Calculated properties

## PdNi3Si4 (Pm), +1% biaxial strain in the (001) plane
DFT-PBE results
electronic density of states near the Fermi level (within about 0.2 eV): 0.270 states/eV per atom

## Sc2InAlN4 (R3m), R3m order with 20% unlike pairs
DFT-PBEsol results
atomic volume: 11 Å^3/atom